DFT (r2SCAN) gives monoclinic Pd5Ge (palladium germanide) [C2/m] a reflectivity (450 nm) of 56 %, a reflectivity (550 nm) of 63 %, a reflectivity (633 nm) of 65 % and a reflectivity (650 nm) of 66 %.
DFT (r2SCAN) gives cubic intermetallic YAu3 [Pm-3n] a reflectivity (450 nm) of 53 %, a reflectivity (550 nm) of 53 %, a reflectivity (633 nm) of 55 % and a reflectivity (650 nm) of 55 %.
DFT (r2SCAN) predicts that orthorhombic As2HfTe2Ti [Imm2] has a reflectivity (450 nm) of 48 %, a reflectivity (550 nm) of 46 %, a reflectivity (633 nm) of 48 % and a reflectivity (650 nm) of 49 %.
DFT (r2SCAN) gives rhombohedral intermetallic Ba3Pd7Sn2 [R-3m] a reflectivity (450 nm) of 48 %, a reflectivity (550 nm) of 52 %, a reflectivity (633 nm) of 51 % and a reflectivity (650 nm) of 52 %.
DFT (r2SCAN) predicts that hexagonal intermetallic YAl5 [P6_322] has a reflectivity (450 nm) of 73 %, a reflectivity (550 nm) of 74 %, a reflectivity (633 nm) of 74 % and a reflectivity (650 nm) of 75 %.
DFT (r2SCAN) predicts that hexagonal intermetallic Y3Rh2PtIn3 [P-62m] has a reflectivity (450 nm) of 53 %, a reflectivity (550 nm) of 47 %, a reflectivity (633 nm) of 42 % and a reflectivity (650 nm) of 44 %.
DFT (r2SCAN) gives tetragonal intermetallic MnPd2Cu [P4/mmm] a reflectivity (450 nm) of 62 %, a reflectivity (550 nm) of 61 %, a reflectivity (633 nm) of 59 % and a reflectivity (650 nm) of 58 %.
DFT (r2SCAN) predicts that orthorhombic intermetallic LaPtZnGa2 [Imm2] has a reflectivity (450 nm) of 47 %, a reflectivity (550 nm) of 56 %, a reflectivity (633 nm) of 64 % and a reflectivity (650 nm) of 65 %.
DFT (r2SCAN) gives tetragonal intermetallic Mg5Pt4Au [P4/mmm] a reflectivity (450 nm) of 64 %, a reflectivity (550 nm) of 68 %, a reflectivity (633 nm) of 69 % and a reflectivity (650 nm) of 69 %.
DFT (r2SCAN) predicts that tetragonal CGe2LaMo2 [P4/mmm] has a reflectivity (450 nm) of 44 %, a reflectivity (550 nm) of 49 %, a reflectivity (633 nm) of 53 % and a reflectivity (650 nm) of 53 %.
DFT (r2SCAN) gives cubic intermetallic HfZrMnIr [F-43m] a reflectivity (450 nm) of 56 %, a reflectivity (550 nm) of 55 %, a reflectivity (633 nm) of 50 % and a reflectivity (650 nm) of 50 %.
DFT (r2SCAN) predicts that tetragonal YPt3B (yttrium platinum boride) [P4mm] has a reflectivity (450 nm) of 60 %, a reflectivity (550 nm) of 62 %, a reflectivity (633 nm) of 65 % and a reflectivity (650 nm) of 64 %.
DFT (r2SCAN) predicts that hexagonal intermetallic MgZn5 [P6/mmm] has a reflectivity (450 nm) of 74 %, a reflectivity (550 nm) of 68 %, a reflectivity (633 nm) of 70 % and a reflectivity (650 nm) of 71 %.
DFT (r2SCAN) predicts that tetragonal La4Pd12P (lanthanum palladium phosphide) [I4mm] has a reflectivity (450 nm) of 49 %, a reflectivity (550 nm) of 45 %, a reflectivity (633 nm) of 44 % and a reflectivity (650 nm) of 44 %.
DFT (r2SCAN) gives YPt8 [I4/mmm] a reflectivity (450 nm) of 54 %, a reflectivity (550 nm) of 61 %, a reflectivity (633 nm) of 68 % and a reflectivity (650 nm) of 68 %.
DFT (r2SCAN) gives cubic intermetallic HfZrCoIr [F-43m] a reflectivity (450 nm) of 44 %, a reflectivity (550 nm) of 44 %, a reflectivity (633 nm) of 43 % and a reflectivity (650 nm) of 43 %.
DFT (r2SCAN) predicts that monoclinic intermetallic TiIrAu [C2/m] has a reflectivity (450 nm) of 50 %, a reflectivity (550 nm) of 54 %, a reflectivity (633 nm) of 56 % and a reflectivity (650 nm) of 56 %.
DFT (r2SCAN) gives Pd5Sb2 [P63cm] a reflectivity (450 nm) of 48 %, a reflectivity (550 nm) of 54 %, a reflectivity (633 nm) of 59 % and a reflectivity (650 nm) of 60 %.
DFT (r2SCAN) predicts that MgHf2Nb3N6 [C2/m] has a reflectivity (450 nm) of 52 %, a reflectivity (550 nm) of 52 %, a reflectivity (633 nm) of 64 % and a reflectivity (650 nm) of 65 %.
DFT (r2SCAN) gives tetragonal intermetallic Ag9GaAl2 [P4/mmm] a reflectivity (450 nm) of 70 %, a reflectivity (550 nm) of 78 %, a reflectivity (633 nm) of 83 % and a reflectivity (650 nm) of 83 %.
DFT (r2SCAN) predicts that monoclinic intermetallic Sc2Hf2Zr3 [C2/m] has a reflectivity (450 nm) of 54 %, a reflectivity (550 nm) of 54 %, a reflectivity (633 nm) of 55 % and a reflectivity (650 nm) of 55 %.
DFT (r2SCAN) predicts that tetragonal intermetallic Pd2AgZn5 [I4/mmm] has a reflectivity (450 nm) of 47 %, a reflectivity (550 nm) of 78 %, a reflectivity (633 nm) of 84 % and a reflectivity (650 nm) of 85 %.
DFT (r2SCAN) predicts that Mg2IrAu [Fm-3m] has a reflectivity (450 nm) of 57 %, a reflectivity (550 nm) of 64 %, a reflectivity (633 nm) of 67 % and a reflectivity (650 nm) of 68 %.
DFT (r2SCAN) gives orthorhombic intermetallic YFeNi [Imma] a reflectivity (450 nm) of 51 %, a reflectivity (550 nm) of 56 %, a reflectivity (633 nm) of 59 % and a reflectivity (650 nm) of 60 %.
DFT (r2SCAN) predicts that orthorhombic intermetallic Gd2Ir2Cu [Immm] has a reflectivity (450 nm) of 48 %, a reflectivity (550 nm) of 49 %, a reflectivity (633 nm) of 49 % and a reflectivity (650 nm) of 48 %.
DFT (r2SCAN) gives monoclinic intermetallic Mg4Pd2In3 [C2/m] a reflectivity (450 nm) of 65 %, a reflectivity (550 nm) of 65 %, a reflectivity (633 nm) of 68 % and a reflectivity (650 nm) of 68 %.
DFT (r2SCAN) predicts that orthorhombic TiV2B (titanium vanadium boride) [Cmcm] has a reflectivity (450 nm) of 52 %, a reflectivity (550 nm) of 55 %, a reflectivity (633 nm) of 55 % and a reflectivity (650 nm) of 55 %.
DFT (r2SCAN) gives orthorhombic intermetallic TaNiPd2 [Pmmn] a reflectivity (450 nm) of 55 %, a reflectivity (550 nm) of 56 %, a reflectivity (633 nm) of 57 % and a reflectivity (650 nm) of 57 %.
DFT (r2SCAN) gives Zr5Ga2Sn2 [Cmce] a reflectivity (450 nm) of 44 %, a reflectivity (550 nm) of 45 %, a reflectivity (633 nm) of 46 % and a reflectivity (650 nm) of 46 %.
r2SCAN+rVV10 gives BaGaBi2 [P4/mmm] a reflectivity (450 nm) of 69 %, a reflectivity (550 nm) of 71 %, a reflectivity (633 nm) of 72 % and a reflectivity (650 nm) of 72 %.
DFT (r2SCAN) gives monoclinic Mg3Ti2TaN6 (magnesium titanium tantalum nitride) [C2/m] a reflectivity (450 nm) of 37 %, a reflectivity (550 nm) of 28 %, a reflectivity (633 nm) of 22 % and a reflectivity (650 nm) of 20 %.
DFT (r2SCAN) gives monoclinic BPt8Si2 [C2/m] a reflectivity (450 nm) of 57 %, a reflectivity (550 nm) of 62 %, a reflectivity (633 nm) of 61 % and a reflectivity (650 nm) of 61 %.